We ran LDA on r2SCAN+rVV10 geometries on a vacuum-separated ZrO₂ (001) slab containing 6 cation layers and constructed from the monoclinic structure (space group P21/c) (p(2×1), clean surfaces, 2 substitutional Al at Zr sites with 1 O vacancy per 54 Å² cell, dopants in the surface cation layer) (remark: the same calculation in r2SCAN+rVV10 missed its lab check; the doped film is only metastable with the dopants in the middle) and found that its dopant segregation energy referenced to the central layers of the film (negative values favour segregation) is -0.917 eV per Al.